DFT results

otherwise bare amorphous HfO2 slab carrying 5.0 adsorbed HF per nm², 1.20 nm² slab cell | r2SCAN+rVV10 (remark: a rebuilt layer, which a real surface needn't reach; one patch of a glass that a learned potential made) | broken backbonds per supercell 3